r²SCAN+rVV10 gives the reaction Si-O + HF → Si-F + H-O of one molecule with one Si-O bond in fluorosilicate glass (SiOF) with 7% F (modelled as Si36F8O68) (at one 1.62 Å bond picked as typical, with the attacked Si bonded to 4 O, and the leaving O to 2 Si at an angle of 142° to the bond, with the molecule beside it, before it reacts) (remark: the glass is a bond-switching model) a distance from the attacked Si to the leaving O of 1.62 Å, a distance from the attacked Si to the molecule's F of 5.84 Å, a distance from the molecule's F to the transferred H of 0.94 Å and a distance from the leaving O to the transferred H of 5.89 Å.